1. KNiTc2O8 [C2/m]: r2SCAN+U magnitude of the Ni quadrupole coupling constant 5.07 MHz, highest zero-field quadrupole resonance frequency of the Ni nuclei 2.56 MHz, V_zz(Tc) 7.76 ×10²¹ V/m², quadrupole asymmetry parameter for technetium 0.66, magnitude of the Tc quadrupole coupling constant 24.2 MHz, highest zero-field quadrupole resonance frequency of the Tc nuclei 3.89 MHz
2. Pd2CuGa [I4/mmm, no. 139]: r2SCAN magnitude of the Cu quadrupole coupling constant 10.4 MHz, highest zero-field quadrupole resonance frequency of the Cu nuclei 5.18 MHz, V_zz(Ga) -2.48 ×10²¹ V/m², quadrupole asymmetry parameter for gallium 0.00, magnitude of the Ga quadrupole coupling constant 10.3 MHz, highest zero-field quadrupole resonance frequency of the Ga nuclei 5.13 MHz
3. Y3Mg3IrCuGa [P-6]: r2SCAN magnitude of the Ga quadrupole coupling constant 19.3 MHz, highest zero-field quadrupole resonance frequency of the Ga nuclei 9.63 MHz
4. Y4GeSbSe2 [P2/m, no. 10]: r2SCAN+rVV10 magnitude of the Sb quadrupole coupling constant 29.9 MHz, highest zero-field quadrupole resonance frequency of the Sb nuclei 8.46 MHz
5. Cs2RbTlBr6 [P21/c, no. 14]: r2SCAN+rVV10 magnitude of the Rb quadrupole coupling constant 4.50 MHz, highest zero-field quadrupole resonance frequency of the Rb nuclei 2.50 MHz, V_zz(Tl) 2.60 ×10²¹ V/m², quadrupole asymmetry parameter for thallium 0.66
6. BaRu2P2 [I4/mmm, no. 139]: r2SCAN magnitude of the Ru quadrupole coupling constant 64.9 MHz, highest zero-field quadrupole resonance frequency of the Ru nuclei 19.5 MHz, V_zz(P) -1.32 ×10²¹ V/m², quadrupole asymmetry parameter for phosphorus 0.00
7. Mg2PdAl3 [R-3m]: r2SCAN magnitude of the Al quadrupole coupling constant 4.36 MHz, highest zero-field quadrupole resonance frequency of the Al nuclei 1.18 MHz
8. CsGd2F7 [Cmmm, no. 65]: r2SCAN magnitude of the Gd quadrupole coupling constant 208 MHz, highest zero-field quadrupole resonance frequency of the Gd nuclei 107 MHz
9. Ca2Co2Rh3B4 [Fmmm, no. 69]: r2SCAN magnitude of the Co quadrupole coupling constant 20.9 MHz, highest zero-field quadrupole resonance frequency of the Co nuclei 4.31 MHz, V_zz(B) 0.71 ×10²¹ V/m², quadrupole asymmetry parameter for boron 0.46, magnitude of the B quadrupole coupling constant 0.692 MHz, highest zero-field quadrupole resonance frequency of the B nuclei 0.358 MHz
10. CaMg30NbO32 [P4/mmm, no. 123]: r2SCAN magnitude of the Nb quadrupole coupling constant 64.9 MHz, highest zero-field quadrupole resonance frequency of the Nb nuclei 10.8 MHz
11. ThHSI [R3m, no. 160]: r2SCAN+rVV10 magnitude of the H quadrupole coupling constant 0.032 MHz, highest zero-field quadrupole resonance frequency of the H nuclei 0.024 MHz, V_zz(S) 0.61 ×10²¹ V/m², quadrupole asymmetry parameter for sulfur 0.00, magnitude of the S quadrupole coupling constant 1.02 MHz, highest zero-field quadrupole resonance frequency of the S nuclei 0.512 MHz
12. SrZnOSe [Cmc21, no. 36]: r2SCAN magnitude of the Zn quadrupole coupling constant 20.7 MHz, highest zero-field quadrupole resonance frequency of the Zn nuclei 6.09 MHz, V_zz(O) 7.07 ×10²¹ V/m², quadrupole asymmetry parameter for oxygen 0.55, magnitude of the O quadrupole coupling constant 4.38 MHz, highest zero-field quadrupole resonance frequency of the O nuclei 1.25 MHz